Simulation summary

crystal  symmetry  functional  result
rhombohedral PuMnBa3S6  R-3c  r2SCAN+rVV10  quadrupole coupling size (Mn) 5.71 MHz; highest NQR line (Mn) 1.71 MHz; field gradient Vzz (S) 3.19 ×10²¹ V/m²; field gradient's asymmetry (S) 0.15; quadrupole coupling size (S) 5.35 MHz; highest NQR line (S) 2.69 MHz
monoclinic C10H13ClN4O  Cc  r2SCAN+rVV10  quadrupole coupling size (Cl) 66.5 MHz; highest NQR line (Cl) 33.5 MHz
orthorhombic Pt2MgSc2  Immm  DFT-r2SCAN  quadrupole coupling size (Mg) 17.9 MHz; highest NQR line (Mg) 5.13 MHz
orthorhombic BiLa4SbN  Cmcm  r2SCAN+rVV10  quadrupole coupling size (Sb) 73.0 MHz; highest NQR line (Sb) 21.1 MHz; field gradient Vzz (N) 2.06 ×10²¹ V/m²; field gradient's asymmetry (N) 0.08; quadrupole coupling size (N) 1.02 MHz; highest NQR line (N) 0.782 MHz